Relaxed structures from a DFT study of the Zn vacancy at the threading mixed (a+c) dislocation in ZnO (P63mc)

They can include metastable forms and reference structures, such as a clean host or a free molecule. Learned potentials proposed many of the starting structures, and made any amorphous part.

The defect in the dipole's cell (O336Zn335, charge +2), relaxed in r2SCAN:
671
Lattice="19.4025 -19.5811 2.2742 19.1206 19.5811 -3.3933 0 0 10.4225" pbc="T T T"
O 25.109 9.299 -2.064
O 17.106 12.102 -2.016
O 23.567 12.118 -1.967
O 15.598 14.988 -1.975
O 21.921 9.291 -1.934
O 20.356 12.101 -1.922
O 18.892 14.916 -1.832
O 22.135 14.925 -1.814
Zn 28.489 7.406 -1.711
Zn 13.821 10.281 -1.668
Zn 26.77 10.217 -1.574
O 17.642 17.725 -1.636
O 20.861 17.717 -1.62
Zn 30.623 4.586 -1.549
Zn 15.426 7.351 -1.514
Zn 15.465 13.067 -1.475
Zn 25.219 7.474 -1.353
Zn 17.033 10.206 -1.427
Zn 23.539 10.251 -1.358
Zn 25.196 13.045 -1.383
Zn 27.034 4.75 -1.272
Zn 18.719 7.413 -1.3
Zn 20.295 10.222 -1.317
Zn 18.718 13.015 -1.305
Zn 21.966 13.036 -1.274
Zn 21.991 7.447 -1.249
Zn 17.246 15.824 -1.203
Zn 20.561 4.662 -1.082
Zn 23.824 4.672 -1.097
Zn 20.511 15.825 -1.136
Zn 35.696 0.937 -1.041
Zn 28.932 2.09 -0.953
Zn 32.509 1.315 -0.934
O 32.639 4.869 -0.899
Zn 19.256 18.625 -0.922
Zn 30.687 -0.581 -0.753
Zn 19.369 1.907 -0.806
Zn 22.575 1.905 -0.797
Zn 25.782 1.918 -0.832
Zn 34.315 3.844 -0.566
Zn 21.334 -0.887 -0.473
Zn 24.534 -0.886 -0.489
Zn 27.713 -0.824 -0.502
O 8.445 1.941 -0.516
O 11.652 1.885 -0.526
O 7.199 4.702 -0.298
Zn 26.584 -3.669 -0.161
Zn 13.014 0.565 -0.207
O 31.688 -4.411 -0.137
O 10.542 4.621 -0.127
O 9.018 7.47 -0.093
Zn 29.869 -3.563 0.033
Zn 3.623 0.925 0.01
Zn 6.832 0.941 0.008
Zn 10.023 0.886 0.003
O 10.691 10.31 0.05
Zn 28.381 -6.441 0.15
Zn 17.034 -3.74 0.149
Zn 5.552 3.741 0.227
O 12.305 7.38 0.165
Zn 8.818 3.722 0.301
O 28.324 7.468 0.264
O 13.872 10.298 0.33
O 13.959 4.402 0.357
Zn 7.348 6.541 0.421
O 26.688 10.275 0.395
Zn 31.62 -6.338 0.459
Zn 12.124 3.583 0.517
O 15.483 7.356 0.487
O 15.509 13.105 0.516
O 12.337 -4.732 0.648
O 30.173 4.6 0.647
Zn 10.591 6.471 0.597
O 25.173 7.471 0.618
O 17.067 10.224 0.562
O 23.507 10.276 0.617
O 25.136 13.107 0.591
Zn 15.582 -6.58 0.678
O 33.828 -1.746 0.651
O 26.906 4.707 0.698
Zn 30.01 6.629 0.733
O 18.742 7.399 0.688
O 21.984 7.438 0.729
O 20.298 10.237 0.664
O 18.729 13.051 0.679
O 21.943 13.078 0.705
O 10.743 -7.503 0.821
O 17.267 4.547 0.785
Zn 12.234 9.276 0.789
Zn 28.352 9.341 0.848
O 17.265 15.88 0.788
O 20.494 15.88 0.849
Zn 33.331 -3.662 0.857
O 35.733 1.003 0.944
O 20.564 4.618 0.905
O 23.79 4.638 0.882
Zn 13.832 6.329 0.937
Zn 14.047 -3.939 1.045
O 32.54 1.301 1.045
O 28.924 1.908 1.013
Zn 13.803 12.191 0.954
Zn 15.407 9.262 1.069
O 19.224 18.685 1.059
O 7.606 -7.497 1.22
Zn 12.421 -6.597 1.231
O 9.298 -4.694 1.231
O 30.608 -0.614 1.202
O 16.169 1.719 1.19
O 19.387 1.831 1.18
O 22.598 1.845 1.186
O 25.805 1.859 1.152
Zn 26.822 6.593 1.198
Zn 25.141 9.347 1.177
Zn 17.073 12.098 1.202
Zn 15.565 14.943 1.233
Zn 28.423 3.733 1.311
Zn 17.091 6.473 1.26
Zn 18.668 9.293 1.257
Zn 21.923 9.321 1.298
Zn 20.338 12.1 1.307
Zn 23.569 12.127 1.269
Zn 10.836 -9.355 1.434
Zn 35.484 -0.918 1.369
Zn 15.594 3.632 1.363
O 34.377 3.919 1.387
Zn 20.369 6.523 1.396
Zn 23.61 6.535 1.369
Zn 18.869 14.886 1.39
Zn 22.114 14.906 1.417
O 6.204 -4.647 1.488
O 11.327 -1.953 1.53
O 21.353 -0.96 1.511
O 24.559 -0.956 1.493
O 27.714 -0.949 1.473
O 14.928 -1.364 1.564
O 18.132 -1.015 1.565
Zn 32.502 -0.671 1.567
Zn 18.921 3.732 1.569
Zn 22.191 3.74 1.615
Zn 25.4 3.751 1.572
Zn 17.62 17.664 1.587
Zn 20.832 17.68 1.607
Zn 9.255 -6.582 1.727
O 8.161 -1.826 1.669
O 12.964 0.586 1.747
Zn 30.67 1.438 1.729
Zn 34.214 1.984 1.717
Zn 10.947 -3.84 1.781
O 23.356 -3.752 1.791
O 26.619 -3.758 1.833
O 4.956 -1.837 1.752
O 30.974 4.053 1.806
O 23.315 -14.888 1.935
O 20.136 -3.758 1.864
Zn 17.829 0.912 1.936
Zn 21.003 0.948 1.919
Zn 24.215 0.951 1.9
Zn 27.431 0.957 1.874
O 20.061 -14.896 1.993
O 21.898 -6.55 2.026
O 25.143 -6.543 2.003
O 29.952 -3.662 2.042
O 3.656 0.961 1.993
O 6.866 0.984 1.989
O 10.041 0.953 1.977
O 21.866 -12.124 2.083
O 25.126 -12.104 2.066
O 23.555 -9.334 2.085
O 26.824 -9.307 2.133
O 28.418 -6.485 2.14
O 16.967 -3.873 2.11
Zn 7.819 -3.716 2.104
Zn 14.852 0.642 2.114
O 16.83 -14.842 2.16
O 18.642 -12.103 2.237
O 20.321 -9.35 2.186
O 18.686 -6.591 2.217
Zn 4.625 -3.726 2.235
Zn 22.967 -1.855 2.227
Zn 26.16 -1.864 2.229
Zn 29.396 -1.748 2.193
O 5.582 3.782 2.214
Zn 32.803 4.702 2.217
Zn 19.807 -18.677 2.306
Zn 19.773 -1.858 2.281
Zn 13.057 -1.461 2.349
O 8.862 3.78 2.294
Zn 16.593 -1.962 2.377
Zn 9.822 -0.97 2.354
Zn 6.574 -0.919 2.43
O 7.372 6.576 2.405
Zn 21.704 -15.868 2.51
O 15.413 -12.067 2.546
O 17.092 -9.33 2.456
O 31.678 -6.339 2.463
Zn 21.766 -4.652 2.526
Zn 24.984 -4.642 2.501
Zn 3.347 -0.936 2.465
O 12.204 3.673 2.523
Zn 18.462 -15.877 2.6
O 15.483 -6.531 2.642
Zn 28.279 -4.565 2.621
O 10.632 6.502 2.587
Zn 20.277 -13.082 2.731
Zn 23.506 -13.058 2.653
Zn 21.963 -10.275 2.749
Zn 25.19 -10.241 2.719
Zn 23.531 -7.453 2.667
Zn 26.776 -7.415 2.71
Zn 18.631 -4.696 2.704
Zn 11.728 1.745 2.692
Zn 2.049 1.858 2.702
Zn 5.261 1.886 2.691
Zn 8.479 1.878 2.714
O 29.833 6.634 2.677
Zn 28.435 -10.232 2.827
Zn 20.341 -7.481 2.78
O 12.274 9.279 2.786
O 28.256 9.339 2.821
Zn 17.078 -13.049 2.933
Zn 18.755 -10.269 2.928
O 13.902 -9.284 2.889
Zn 30.031 -7.366 2.91
O 13.839 -3.66 2.893
O 33.401 -3.585 2.865
Zn 7.214 4.676 2.924
O 13.884 6.322 2.941
Zn 31.593 -4.421 3.045
O 13.855 12.188 2.956
O 12.242 -12 3.095
Zn 17.155 -7.473 3.074
Zn 10.526 4.584 3.082
Zn 8.996 7.469 3.125
O 15.447 9.243 3.067
O 25.094 9.31 3.149
O 12.322 -6.493 3.197
Zn 15.506 -4.645 3.198
O 26.735 6.507 3.17
O 18.686 9.273 3.243
O 17.104 12.102 3.194
O 23.56 12.124 3.244
O 15.598 14.988 3.236
Zn 15.568 -10.255 3.275
O 35.439 -0.865 3.348
O 28.356 3.701 3.263
O 17.125 6.43 3.251
O 23.564 6.477 3.347
O 21.911 9.295 3.276
Zn 10.651 10.32 3.263
O 20.352 12.103 3.289
Zn 13.904 -13.013 3.364
O 10.715 -9.264 3.396
O 15.657 3.55 3.371
Zn 29.925 4.848 3.389
O 20.364 6.476 3.378
Zn 12.242 7.373 3.372
O 18.89 14.917 3.379
O 22.133 14.928 3.397
O 32.384 -0.63 3.527
O 25.337 3.669 3.547
Zn 13.851 4.407 3.538
Zn 13.819 10.281 3.544
Zn 14.003 -7.452 3.55
O 18.929 3.661 3.561
O 22.159 3.666 3.6
Zn 28.352 7.545 3.573
Zn 26.731 10.264 3.645
O 17.639 17.724 3.573
O 20.859 17.717 3.591
O 9.159 -6.492 3.693
O 10.806 -3.698 3.744
O 30.652 1.456 3.727
O 34.229 2.068 3.684
Zn 15.422 7.351 3.698
Zn 15.464 13.067 3.736
Zn 12.405 -10.186 3.773
Zn 25.173 7.483 3.848
Zn 17.029 10.207 3.784
Zn 25.18 13.064 3.83
Zn 12.516 -4.667 3.901
Zn 33.805 -1.875 3.865
O 17.79 0.839 3.914
O 20.968 0.871 3.899
O 24.17 0.87 3.882
O 27.403 0.908 3.856
Zn 18.71 7.415 3.912
Zn 20.287 10.226 3.895
Zn 23.522 10.259 3.855
Zn 18.714 13.016 3.907
Zn 21.959 13.041 3.938
Zn 17.228 4.605 3.995
Zn 26.914 4.746 4.034
Zn 21.97 7.454 3.964
Zn 17.244 15.824 4.011
Zn 10.835 -7.438 4.069
O 7.733 -3.631 4.077
O 14.772 0.588 4.074
Zn 20.539 4.664 4.133
Zn 23.761 4.684 4.131
Zn 20.508 15.826 4.077
O 4.576 -3.662 4.213
O 22.929 -1.92 4.207
O 26.132 -1.921 4.209
O 29.33 -1.852 4.179
Zn 35.74 0.9 4.185
Zn 32.589 1.234 4.212
O 32.748 4.701 4.241
O 19.835 -18.633 4.289
O 19.725 -1.929 4.26
O 12.966 -1.319 4.313
O 9.733 -0.879 4.341
Zn 28.908 2.125 4.313
Zn 19.252 18.622 4.29
O 16.593 -2.089 4.353
O 3.303 -0.875 4.446
O 6.508 -0.845 4.412
Zn 16.158 1.861 4.4
Zn 19.368 1.906 4.404
Zn 22.574 1.9 4.413
Zn 25.776 1.912 4.367
O 21.728 -15.826 4.492
Zn 7.641 -7.471 4.457
Zn 9.326 -4.711 4.478
O 21.713 -4.691 4.502
O 24.962 -4.672 4.486
Zn 30.647 -0.475 4.471
O 18.487 -15.82 4.577
O 23.515 -13.023 4.632
O 23.511 -7.456 4.645
O 28.294 -4.591 4.621
Zn 34.501 3.793 4.559
O 20.27 -13.04 4.706
O 21.944 -10.253 4.723
O 25.197 -10.22 4.701
O 20.286 -7.487 4.749
O 26.791 -7.414 4.699
O 18.537 -4.75 4.672
Zn 6.193 -4.661 4.724
Zn 21.333 -0.89 4.74
Zn 24.531 -0.892 4.725
Zn 27.701 -0.854 4.718
O 2.014 1.909 4.681
O 5.227 1.938 4.672
O 8.447 1.94 4.695
O 11.652 1.885 4.685
O 28.464 -10.216 4.817
Zn 11.251 -2.064 4.77
Zn 14.902 -1.286 4.794
Zn 18.116 -0.905 4.789
O 17.052 -12.989 4.901
O 18.711 -10.248 4.897
O 30.081 -7.364 4.912
Zn 8.12 -1.868 4.897
O 7.205 4.703 4.912
Zn 18.253 -17.727 5.035
O 17.067 -7.497 5.042
Zn 23.335 -3.691 5.017
Zn 4.922 -1.869 4.98
Zn 13.012 0.563 5.002
O 31.691 -4.413 5.074
Zn 20.14 -3.68 5.097
Zn 26.579 -3.681 5.056
O 10.545 4.622 5.084
O 9.021 7.473 5.119
Zn 20.131 -14.934 5.221
Zn 23.353 -14.916 5.163
O 15.494 -10.247 5.241
Zn 25.13 -6.495 5.234
O 15.345 -4.749 5.151
Zn 29.879 -3.547 5.237
Zn 3.631 0.92 5.221
Zn 6.835 0.938 5.219
Zn 10.023 0.885 5.214
O 13.825 -12.958 5.339
Zn 21.905 -12.128 5.319
Zn 25.135 -12.103 5.294
Zn 23.567 -9.308 5.318
Zn 21.909 -6.5 5.261
O 29.914 4.792 5.316
O 10.692 10.315 5.262
Zn 16.959 -14.886 5.373
Zn 20.364 -9.327 5.426
Zn 26.81 -9.283 5.358
Zn 28.383 -6.436 5.361
Zn 17.037 -3.737 5.36
Zn 5.561 3.739 5.438
O 12.307 7.381 5.377
Zn 18.715 -12.121 5.473
O 13.894 -7.485 5.514
Zn 18.731 -6.539 5.461
Zn 8.822 3.722 5.512
Zn 31.599 3.893 5.535
O 28.328 7.521 5.532
O 13.872 10.301 5.541
O 13.96 4.402 5.569
Zn 7.351 6.542 5.632
O 26.688 10.287 5.616
O 12.309 -10.206 5.737
Zn 17.173 -9.341 5.699
Zn 31.619 -6.338 5.671
Zn 12.126 3.583 5.729
O 15.484 7.356 5.699
O 15.51 13.106 5.727
Zn 15.539 -12.123 5.79
Zn 10.592 6.472 5.809
O 25.165 7.472 5.817
O 17.068 10.225 5.774
O 23.507 10.276 5.829
O 25.134 13.112 5.805
Zn 15.584 -6.563 5.888
O 12.348 -4.71 5.862
O 33.819 -1.748 5.86
O 18.743 7.398 5.9
O 21.987 7.436 5.943
O 20.299 10.238 5.876
O 18.728 13.054 5.891
O 21.943 13.079 5.917
O 10.738 -7.464 6.034
O 17.269 4.546 5.998
O 26.988 4.689 5.997
Zn 30.007 6.621 5.97
Zn 12.234 9.278 6
O 17.265 15.888 6.002
Zn 14.013 -9.327 6.137
Zn 33.331 -3.663 6.071
O 20.571 4.617 6.12
O 23.807 4.64 6.107
Zn 13.833 6.329 6.148
Zn 28.359 9.388 6.097
O 20.494 15.883 6.061
O 35.744 0.994 6.167
O 32.599 1.27 6.168
Zn 13.803 12.194 6.165
Zn 14.054 -3.905 6.261
O 25.805 1.852 6.347
O 28.971 2.05 6.277
Zn 15.408 9.263 6.281
O 19.226 18.692 6.271
Zn 12.416 -12.035 6.369
O 7.593 -7.462 6.426
Zn 12.425 -6.577 6.441
O 9.296 -4.676 6.442
O 30.599 -0.545 6.418
O 16.171 1.717 6.402
O 19.388 1.83 6.391
O 22.603 1.845 6.397
Zn 26.814 6.599 6.396
Zn 25.141 9.345 6.39
Zn 17.073 12.099 6.414
Zn 15.567 14.944 6.445
O 34.492 3.884 6.526
Zn 17.092 6.473 6.472
Zn 18.668 9.293 6.47
Zn 21.923 9.321 6.512
Zn 20.338 12.101 6.519
Zn 23.568 12.128 6.482
Zn 10.807 -9.316 6.637
Zn 35.476 -0.924 6.583
Zn 15.596 3.631 6.575
Zn 20.371 6.523 6.609
Zn 23.614 6.538 6.594
Zn 18.868 14.89 6.601
Zn 22.113 14.908 6.629
O 6.199 -4.633 6.697
O 11.325 -1.944 6.742
O 21.353 -0.961 6.724
O 24.56 -0.954 6.706
O 27.72 -0.913 6.688
Zn 28.696 3.954 6.681
O 14.922 -1.376 6.772
O 18.128 -1.018 6.778
Zn 32.492 -0.666 6.782
Zn 18.925 3.731 6.782
Zn 22.202 3.74 6.829
Zn 25.438 3.745 6.763
Zn 17.622 17.676 6.8
Zn 20.831 17.685 6.819
Zn 9.245 -6.561 6.941
O 8.158 -1.818 6.879
Zn 34.211 1.98 6.949
O 18.217 -17.67 7.011
Zn 10.947 -3.831 6.991
O 23.358 -3.75 7.002
O 26.625 -3.739 7.048
O 4.953 -1.832 6.962
O 12.966 0.588 6.958
Zn 27.477 1.017 7.036
Zn 30.751 1.525 7.025
O 23.331 -14.886 7.143
O 20.136 -3.759 7.076
Zn 17.831 0.911 7.147
Zn 21.007 0.949 7.128
Zn 24.226 0.954 7.113
O 20.1 -14.894 7.195
O 21.901 -6.548 7.237
O 25.147 -6.535 7.216
O 29.96 -3.637 7.244
O 3.658 0.962 7.204
O 6.867 0.986 7.2
O 10.043 0.956 7.188
O 16.934 -14.822 7.339
O 21.878 -12.12 7.293
O 25.132 -12.101 7.277
O 23.56 -9.329 7.296
O 26.827 -9.302 7.344
O 16.967 -3.876 7.322
Zn 7.814 -3.706 7.316
Zn 14.854 0.639 7.324
O 18.663 -12.098 7.443
O 20.327 -9.346 7.396
O 18.686 -6.594 7.429
O 28.422 -6.472 7.35
Zn 4.619 -3.719 7.447
Zn 22.969 -1.853 7.437
Zn 26.172 -1.84 7.444
Zn 29.403 -1.717 7.393
O 31.469 3.546 7.371
O 5.588 3.782 7.425
Zn 19.826 -18.69 7.517
Zn 19.772 -1.858 7.492
O 8.865 3.781 7.505
Zn 16.591 -1.966 7.59
Zn 13.05 -1.449 7.563
Zn 9.819 -0.966 7.566
Zn 6.571 -0.914 7.642
Zn 33.093 4.675 7.631
O 7.375 6.577 7.617
Zn 21.728 -15.873 7.721
O 17.093 -9.34 7.668
O 31.678 -6.332 7.676
Zn 21.768 -4.65 7.737
Zn 24.991 -4.632 7.712
Zn 3.344 -0.934 7.676
O 12.206 3.674 7.735
Zn 18.524 -15.89 7.809
O 15.441 -12.099 7.758
Zn 28.291 -4.548 7.83
O 10.634 6.503 7.798
Zn 20.293 -13.081 7.939
Zn 23.514 -13.058 7.864
Zn 25.194 -10.237 7.929
Zn 23.535 -7.448 7.878
Zn 26.781 -7.408 7.92
O 15.486 -6.539 7.853
Zn 18.631 -4.698 7.916
Zn 11.729 1.747 7.904
Zn 2.051 1.857 7.914
Zn 5.262 1.887 7.903
Zn 8.48 1.88 7.926
O 29.975 6.366 7.939
Zn 21.968 -10.272 7.96
Zn 28.436 -10.23 8.038
Zn 20.344 -7.479 7.991
O 12.276 9.279 7.997
Zn 18.763 -10.267 8.138
O 13.912 -9.297 8.102
Zn 30.031 -7.361 8.121
O 13.845 -3.663 8.117
O 33.406 -3.582 8.08
Zn 7.218 4.677 8.136
O 28.302 9.259 8.061
Zn 17.118 -13.051 8.163
O 13.887 6.323 8.153
O 13.856 12.188 8.167
O 12.29 -12.036 8.326
Zn 17.157 -7.482 8.284
Zn 31.594 -4.412 8.256
Zn 10.528 4.585 8.294
Zn 8.998 7.469 8.336
O 15.45 9.243 8.278
O 12.331 -6.498 8.409
Zn 15.507 -4.656 8.409
O 26.77 6.517 8.358
Zn 13.941 -13.072 8.525
Zn 15.572 -10.276 8.481
O 17.13 6.431 8.463
O 18.691 9.272 8.455
Zn 10.653 10.319 8.474
O 10.733 -9.271 8.604
O 35.449 -0.848 8.561
O 15.662 3.55 8.583
O 20.377 6.476 8.59
O 23.595 6.478 8.568
Zn 12.245 7.373 8.584
O 32.43 -0.605 8.742
O 25.427 3.677 8.742
O 28.731 3.883 8.679
Zn 13.854 4.407 8.749
Zn 14.007 -7.463 8.762
O 18.942 3.665 8.773
O 22.194 3.676 8.812
O 9.166 -6.494 8.909
O 34.165 2.111 8.927
Zn 12.416 -10.208 8.982
O 10.808 -3.698 8.955
O 27.395 0.935 9.027
O 30.606 1.294 8.985
Zn 12.515 -4.67 9.11
Zn 33.823 -1.867 9.073
O 17.792 0.84 9.125
O 20.971 0.876 9.109
O 24.176 0.883 9.097
Zn 17.236 4.604 9.205
Zn 10.844 -7.442 9.278
O 7.735 -3.631 9.29
O 14.774 0.586 9.283
O 4.575 -3.659 9.426
O 22.931 -1.914 9.418
O 26.141 -1.904 9.423
O 29.306 -1.885 9.38
O 19.843 -18.638 9.5
O 19.726 -1.927 9.47
O 12.965 -1.317 9.526
O 16.592 -2.091 9.566
O 9.733 -0.878 9.554
O 6.508 -0.844 9.624
Zn 16.158 1.86 9.612
O 21.743 -15.829 9.704
Zn 7.639 -7.457 9.676
Zn 9.329 -4.71 9.69
O 21.714 -4.688 9.713
O 24.965 -4.664 9.696
O 3.302 -0.871 9.658
O 18.528 -15.829 9.787
O 23.52 -13.023 9.844
O 28.289 -4.6 9.83
O 20.282 -13.041 9.916
O 21.948 -10.251 9.935
O 25.198 -10.22 9.911
O 23.513 -7.452 9.856
O 26.789 -7.415 9.908
Zn 6.191 -4.655 9.938
O 18.538 -4.75 9.883
O 2.003 1.913 9.893
O 5.223 1.939 9.883
O 28.465 -10.215 10.028
O 20.288 -7.485 9.961
Zn 11.25 -2.064 9.982
Zn 14.9 -1.289 10.009
Zn 18.116 -0.905 10
O 17.08 -13.003 10.129
O 18.717 -10.248 10.107
O 30.082 -7.364 10.123
Zn 8.12 -1.867 10.11
Zn 18.26 -17.731 10.245
Zn 23.337 -3.687 10.228
Zn 4.92 -1.865 10.192
O 17.07 -7.502 10.251
Zn 20.14 -3.678 10.307
Zn 20.155 -14.932 10.441
Zn 23.362 -14.915 10.377
O 15.502 -10.255 10.447
Zn 25.132 -6.488 10.443
O 15.349 -4.764 10.363
O 13.888 -13.025 10.491
Zn 21.913 -12.124 10.531
Zn 25.139 -12.101 10.506
Zn 23.57 -9.304 10.529
Zn 21.91 -6.497 10.472
Zn 17.017 -14.9 10.614
Zn 20.368 -9.324 10.638
Zn 26.811 -9.283 10.569
Zn 18.735 -12.117 10.691
O 13.893 -7.507 10.727
Zn 18.731 -6.538 10.671
O 12.323 -10.271 10.948
Zn 17.177 -9.344 10.91
Zn 15.553 -12.127 10.997
Zn 14.011 -9.352 11.347
Zn 12.461 -12.119 11.544
O 18.196 -17.66 12.221
